Task: estimate the HSE06-D3(BJ)//r²SCAN+rVV10 result for a neutral S atom on Si's site in Si(001)-(2×1):Cl (in-plane supercell area 2.36 nm²) (remark: r2SCAN+rVV10 missed its lab check; its electronic state is in doubt).
Answer: segregation energy from the ninth atomic layer to the top atomic layer, with that site's Cl gone to the gas as ½ Cl2 (negative if favourable) 0.23 eV